DFT results

* PdFe2MnB2 (Cmm2), same cell size and shape as MnFe2CoB2: DFT-PBEsol mean nearest-neighbour distance 2.095 angstrom, average Pd-site bond length (15 nearest neighbors) 2.491 angstrom
* ordered Na0.5Li0.5S (P3m1), (0001) in-plane biaxial strain of +1.5%, no out-of-plane cell relaxation: DFT-PBEsol mean nearest-neighbour distance 2.459 angstrom, shortest Na nearest-neighbour distance 2.700 angstrom, maximum first-shell bond length around sodium 2.892 angstrom